Calculated properties

binary-encounter-Bethe (BEB) theory on Hartree-Fock orbitals with an ωB97M-V threshold gives gaseous NiF(OH) (name: fluoro(hydroxo)nickel) (remark: not checked against measurements) a total electron-impact ionization cross section at 12 eV of 0.0147 Å² and a total electron-impact ionization cross section at 15 eV of 0.235 Å².
ωB97X-D3(BJ) predicts that the transition state of the gas-phase protolysis SiH2Cl2 + PH3 → PH2SiH2Cl + HCl (singlet path) has a H-Cl distance (forming bond) of 1.74 angstrom and a Mayer bond index for the forming H-Cl bond of 0.31.
ωB97X-D3(BJ) predicts that the gas-phase silylation Ni(CH2CHCH2)Cp + SiHCl3 → Ni(SiCl3)Cp + CH3CHCH2 has a singlet TS entropy relative to isolated reactants (T = 298 K, p = 1 bar) of -166.6 J/(mol K) and a zero-point energy of the singlet transition state relative to the separated reactants of -0.1 kJ/mol.
binary-encounter-Bethe (BEB) theory on G0W0 levels//ωB97X-D3(BJ) predicts that gaseous Al(SiH3)Cl (name: chloro(silyl)aluminium) (remark: not checked against measurements) has a total electron-impact ionization cross section at 50 eV of 11.9 Å², a total electron-impact ionization cross section at 70 eV of 11.7 Å², a total electron-impact ionization cross section at 100 eV of 10.8 Å², a total electron-impact ionization cross section at 200 eV of 7.85 Å², a total electron-impact ionization cross section at 500 eV of 4.31 Å² and a total electron-impact ionization cross section at 1000 eV of 2.54 Å².
PBEsol ΔSCF on HSE06 geometries predicts that a Ga atom (bonded to 5 O at 1.85 to 2.13 Å; 2.7 Å from the defect's centre; 4.3 Å into the amorphous InGaZnO4 from the interface) at an O vacancy with added F (charge +1; 1.9 Å into the amorphous InGaZnO4 from the interface) in a stack of model 2 of an amorphous SiO₂ film on amorphous InGaZnO₄ (remark: atoms' shifts narrowly missed their lab check; one small model of the interface) has a Ga 2p chemical shift from the average binding energy in the bulk-like region of the amorphous InGaZnO₄ in the absence of the defect of 0.65 eV, an initial-state component of the Ga 2p binding-energy shift, referenced to the average peak position inside the pristine a-InGaZnO₄ of 0.69 eV and a final-state relaxation component of the gallium 2p photoemission shift from the average line inside the amorphous InGaZnO₄ before the defect is introduced of -0.04 eV.
PW6B95-D3(BJ)//ωB97X-D3(BJ) gives the homogeneous gas-phase protolytic reaction between Co(CH₂CHCH₂)(CO)₃ and H₂O₂ producing Co(OOH)(CO)₃ and CH₃CHCH₂ (remark: the same calculation in ωB97M-V missed its lab check on transition metals' reaction enthalpies) an enthalpy of reaction at 298 K of 10.9 kJ/mol.
r2SCAN+rVV10//rev-vdW-DF2 predicts that the reaction Ir(C2H4)2(acac)* → Ir(C2H4)(acac)* + C2H4* on Ir(111) precovered with 2.5 acac per nm² (1.61 nm² cell, acac: acetylacetonate) (remark: the same calculation in rev-vdW-DF2 missed its lab check on clean surfaces' barriers; the barrier may be far too high, as the path may not begin at the reactant's lowest pose) has an activation energy (Ea) relative to the adsorbed reactant state of 1.27 eV and an apparent activation energy relative to the gas-phase reactant of 0.17 eV.
DD-PBE0 gives oxygen interstitial (O_i) in amorphous In-Ga oxide with In:Ga = 2:1 (site hosting a peroxide anion at net defect charge 0, cation–O distances 1.92 Å (Ga) and 2.18 Å (In) for one atom, 2.15 and 2.26 Å (both In) for the other, electron chemical potential at the CBM, ½O₂ reference state) (remark: a learned potential made the glass; not checked against measurements, and a related check on crystals missed; one site in one model) a formation energy at charge 0 of 0.89 eV and a formation energy at charge -2 of -1.39 eV.
DD-r2SCAN + one-dimensional multiphonon theory with HSE06 coupling predicts that a C atom occupying an O lattice site (C(O)) in wurtzite ZnO (space group P6₃mc, #186) (total spin moment of 1 μB in the +3 charge state and 0 μB in the +2 charge state, with a metastable structure in the +3 charge state) (remark: one charge is never the lowest (negative U); the repulsion is overstated; such values missed their lab check badly, and real capture can be far faster) has a hole capture cross section by direct multiphonon emission at 300 K for the defect in charge state +2 of 4.3e-21 cm².
DFT-r2SCAN predicts that an In atom (bonded to 5 O at 2.09 to 2.18 Å) in non-crystalline In–Ga–Zn oxide with [In]:[Ga]:[Zn] = 5:1:6 (defect-free quenched configuration #5) (remark: such values missed their lab check, which had only other elements; a learned potential made the glass) has a C_Q (e²qQ/h) of ¹¹⁵In of 183 MHz and an asymmetry parameter η of the electric field gradient tensor of 0.38.
PW6B95-D3(BJ)//ωB97X-D3(BJ) (ωB97X-V for some structures) gives the vapor-phase conversion of WH₂(O)Cl₂ and SiH₄ into WH₃(O)Cl and SiH₃Cl by exchange of ligands (remark: not checked against measurements) an enthalpy of activation at 298 K (singlet pathway, from separated reactants) of 69.1 kJ/mol.
r2SCAN+rVV10 predicts that the reaction Si-O + CH3OH → Si-OCH3 + H-O of one molecule with one Si-O bond in glassy Zn₂SiO₄ (at one 1.66 Å bond picked for a low transition state and for a low product, with the attacked Si bonded to 4 O, and the leaving O to 1 Si and 2 Zn at angles of 125° and 130° to the bond, before the molecule comes) (remark: a learned potential made the glass) has a q_Bader(attacked Si) of 3.22 e and a Bader charge of the leaving oxygen of -1.47 e.
RPBE//rev-vdW-DF2 predicts that the MoO₂Br₂* → MoO₂Br* + Br* elementary reaction on Si-terminated Mo₃Si ((110) facet) with an Br precoverage of 7.4 per nm² (simulation cell of 1.35 nm² in the surface plane) (remark: only an estimate, as no saddle converged; the reactant is unbound in this method, so this means little) has an activation energy (Ea) relative to the adsorbed reactant state of 3.66 eV.
HSE06 (partly with r2SCAN force constants) + T-matrix predicts that the H interstitial (Hᵢ) in zinc blende AlP (space group F4̄3m, #216) (charge state +1) (remark: not checked against measurements; the defect's scattering is probably a little low; a charged defect's resonance can depend on the cell's size; rough, as an atom is too loosely held to be harmonic) has a lowest resonance frequency of phonon scattering from scattering phase shifts, sharp and broad resonances alike of 2.0 THz.
r2SCAN+rVV10 gives the reaction SiH2Cl* → SiHCl* + H* (decomposition of an adsorbed fragment; the group's H moves to a surface Ge atom that is three or more bonds from its site, and its Si atom bonds to a surface Ge atom that is two bonds from its site) at the two atoms of one dimer (Ge-SiH2Cl and Ge-Cl) on Ge(001)-(2×1), bare except at the reaction site (2.56 nm² slab cell) (remark: not checked against measurements; a state with two lone dangling bonds may have a lower, spin-polarized form; other bonds change too; the reference surface relaxed to a lower form) an energy change of the reaction of 0.30 eV.
harmonic transition-state theory on r2SCAN+rVV10//rev-vdW-DF2 gives the reaction SiH4* → SiH3* + H* on Si-terminated NbSi2(10-12) precovered with 7.8 CH3O per nm² (1.53 nm² cell) (remark: the same calculation in rev-vdW-DF2 missed its lab check on clean surfaces' barriers; the surface itself rearranges; the layer rearranges into a higher form than its reference, and a lower one may exist; no saddle was found on the path) a log10(k_rev/s⁻¹) at 300 °C, per site at unit coverages of 8.4 and a log10 of the reactive sticking coefficient at 300 °C, neglecting site blocking by the layer of -7.0.
transition-state theory on r2SCAN+rVV10 gives one adsorbed Re atom on the bare (100) surface of TaC (remark: this method missed its lab check on barriers; functionals disagree on its spin) a Γ_hop per path in the easiest direction at 25 °C of 180000 s⁻¹, a Γ_hop per path in the easiest direction at 100 °C of 3.8e+06 s⁻¹, a Γ_hop per path in the easiest direction at 250 °C of 1.2e+08 s⁻¹ and a Γ_hop per path in the easiest direction at 400 °C of 8.4e+08 s⁻¹.
LAK on r2SCAN geometries gives an H atom (of a hydroxyl; nearest O at 0.983 and 1.67 Å; its O has Ga at 1.90 Å (which has 5 O), In at 2.09 Å (6 O)) at interstitial H (charge +1; as a hydroxyl; nearest metals Ga at 2.5 Å, Ga at 2.6 Å, Ga at 2.6 Å, Zn at 2.7 Å and In at 2.8 Å) in non-crystalline In–Ga–Zn oxide with [In]:[Ga]:[Zn] = 2:3:1 (remark: such values missed their lab check, which had only other elements; a learned potential made the glass) a ²H C_Q of 0.223 MHz and an asymmetry parameter η of the electric field gradient tensor of 0.08.
LAK on r2SCAN geometries predicts that a Ga atom (neighbours O at 1.86, 1.87, 1.93, 1.95 and 2.17 Å; nearest metal Ga at 2.86 Å; 4.17 Å from the defect) at an O vacancy with one H 2.1 Å away (charge 0; as H on metal; the missing O was bonded to 3 Ga; the metals nearest to the vacant site are Ga at 1.7 Å, Ga at 2.2 Å, Ga at 2.4 Å, Ga at 3.2 Å and Ga at 3.4 Å) in In-Ga-O in the amorphous phase (In:Ga at. ratio 1:5) (remark: a learned potential made the glass; this form is never the stable one in HSE06) has a spin-up minus spin-down s-electron count in the atomic PAW sphere of 0.002 electrons, a np↑ − np↓ within the atomic PAW sphere of 0.001 electrons and a d spin density integrated over the atom's PAW sphere of 0.001 electrons.
harmonic transition-state theory on rev-vdW-DF2 gives the reaction CH3F* → CH3* + F* on Al-terminated Ni2Al3(10-11) (remark: this method missed its lab check on barriers; a structure isn't fully relaxed) a log10 of the forward rate coefficient in s⁻¹ at 200 °C of 10.7, a log10 of the forward rate coefficient in s⁻¹ at 300 °C of 11.2, a log10 of the forward rate coefficient in s⁻¹ at 400 °C of 11.5, a log10(k_rev/s⁻¹) at 300 °C, per site at unit coverages of -15.4 and a log10 of the reactive sticking probability at 300 °C of -0.7.
HSE06 on r2SCAN geometries predicts that an O atom (bonded to 1 In and 3 Zn; 3.78 Å from the defect) at an O vacancy (charge +2; the missing O was bonded to 1 In, 1 Ga and 2 Zn; nearest metals Zn at 2.1 Å, Zn at 2.3 Å, Ga at 2.3 Å, In at 2.6 Å and Ga at 2.9 Å) in amorphous In-Ga-Zn oxide (In:Ga:Zn = 1:1:4) (remark: such values missed their lab check; a learned potential made the glass) has a C_Q(¹⁷O) of 3.62 MHz.
BEEF-vdW on rev-vdW-DF2 geometries predicts that an ordered monolayer of the carboxylic acid C7HF5O2 (R-COOH → RCOO* + H*, R = pentafluorophenyl, H* on a surface anion) on pristine Cu₂O(111) (remark: not checked against measurements; a non-stoichiometric surface may be more stable; a small difference, which magnifies errors; at one density or more, includes a rearrangement of the surface; at one density or more, protons moved, so the layer isn't quite the equation's product) has a ΔE per added molecule (2.15 → 3.23 molecules/nm², ΔE < 0 favorable) of -2.2 eV.
r2SCAN + one-dimensional multiphonon theory with HSE06 coupling predicts that a complex of a C atom occupying an As lattice site and an As vacancy (C(As)–V(As)) in ZB GaAs (spin magnetic moments of 0 and 1 μB in charge states +2 and +1, respectively) (remark: one charge is never the lowest (negative U); such values missed their lab check badly, and real capture can be far faster) has a hole capture cross section by direct multiphonon emission at 300 K for the defect in charge state +1 of 3.5e-17 cm².
r2SCAN on HSE06 geometries gives a Cu atom occupying a Ga lattice site (Cu(Ga)) in cubic GaP (charge 0, spin 1, about C3v symmetry, nucleus: Ga with 4 P at 2.34 to 2.37 Å, 3.9 Å from the atom with the most spin, mean of 3 alike) (remark: sensitive to the k-mesh) an atomic spin population (Voronoi partitioning) of -0.001 electrons.
DFT-r2SCAN gives an O atom (bonded to 1 In, 1 Ga and 1 Zn; 3.10 Å from the defect) at interstitial H (charge -1; as a hydroxyl; nearest metals Zn at 2.5 Å, Ga at 2.5 Å, Ga at 2.6 Å, Zn at 2.9 Å and Ga at 3.1 Å) in non-crystalline In–Ga–Zn oxide with [In]:[Ga]:[Zn] = 1:2:1 (remark: such values missed their lab check; a learned potential made the glass; it may ionize in a larger cell; metals trap two of the electrons, and in HSE06 such forms are almost never as stable as charge +1; includes a lasting rearrangement of the glass) a C_Q(¹⁷O) of 4.91 MHz and an asymmetry parameter η of the electric field gradient tensor of 0.47.
ωB97M-V/SMD//B3LYP-D4 gives aqueous-phase scission of the germanium–silicon bond in GeH₂F-SiH₃ (a molecular model for SiGe) by the HF₂⁻ ion (with 3 extra explicit water molecules and 1 M etchant, via an associative route) (remark: this method missed its lab check; the change with temperature is unreliable; rough, as its top isn't a saddle; ωB97M-V's barriers for Ge and SiGe are far above those from measured etch rates) a Gibbs free energy barrier at 80 °C (largest rise from the reactants or any preceding minimum) of 159.1 kJ/mol and a log10 of the pseudo-first-order Eyring rate constant per bond in s⁻¹ at 80 °C and 1 mol/L etchant of -10.7.
rev-vdW-DF2 predicts that the band of the bend of OH bonded to Si (mixed with the Si-O stretch of OH bonded to Si; one mode per cell) at the reacting site before the step O-MoCl4* + SiH4 → O-MoHCl3* + SiH3Cl (earlier: MoCl5 binds at O-H and loses Cl as HCl) on α-cristobalite SiO2(101) with 4.9 single silanols per nm² (1.6 nm² cell) (remark: not checked against measurements) has an IR intensity per cell with the field normal to the surface of 1.8 km/mol.
DFT-HSE06 gives a complex of substitutional O and substitutional Sn (O(C)–Sn(C)) in cubic diamond (C) (charge -1, spin 1/2, about C1 symmetry, nucleus: C with 4 C at 1.52 to 1.55 Å, 2.3 Å from the atom with the most spin) an isotropic ¹³C hyperfine coupling constant of 23.2 MHz, an axial component b of the carbon-13 hyperfine tensor (A∥ = a + 2b) of 2.43 MHz, an atomic spin population (Voronoi partitioning) of 0.021 electrons, a site-projected net spin of s character (PAW sphere) of 0.003 electrons and a Np↑ − Np↓ in the atom's PAW sphere of 0.009 electrons.
ωB97M-V/C-PCM//B3LYP-D4 gives the Ge-Ge bond-breaking step in germanium etching by aqueous F⁻ (cluster model Ge(GeH₃)(OH)₂-GeH₃) (associative path, 1 extra explicit water, 1 M etchant) (remark: this method missed its lab check; the change with temperature is unreliable; with so few waters the barrier may be far off; ωB97M-V's barriers for Ge and SiGe are far above those from measured etch rates) a log10 of the pseudo-first-order Eyring rate constant per bond in s⁻¹ at 80 °C and 1 mol/L etchant of 1.4.
r2SCAN+rVV10 predicts that magnesium and hafnium co-doped GaN, hexagonal BN-like polymorph with planarity enforced, 8.33% and 8.33% of cation sites respectively (epitaxial constraint: wurtzite-phase (0001), biaxial strain +2%, single quasirandom configuration, Ga₄₀Mg₄Hf₄N₄₈) has a volume per cation of 22.50 Å^3, an axial ratio of 1.455 and a mean of the two in-plane normal stresses (positive in tension) of -8.6 GPa.
DFT (LDA) predicts that an α-In2Se3-type monolayer of AlInSeTe2 (Te-Al-Se-In-Te from the bottom) (the polar form is the one with its fourfold metal below, in a form with sixfold metals and the middle anion centred (AbCaB), on the polar form's lattice) (remark: not checked against measurements; the gap closes away from the polar form, so it's sensitive to the k-mesh) has a total-energy difference E − E(polar) of 426.08 meV per 5-atom cell.
LAK on r2SCAN geometries predicts that heavily doped AlP (F-43m) with 1.56% substitution of Al by Zn ([Zn] = 3.8×10²⁰ cm⁻³) (without spin-orbit coupling, periodic arrangement of neutral dopant atoms, undoped bulk r2SCAN cell dimensions) (remark: not checked against measurements) has a depth of the Fermi level below the VBM of 0.074 eV and a distance of the Fermi level below the bottom of the conduction band of 2.403 eV.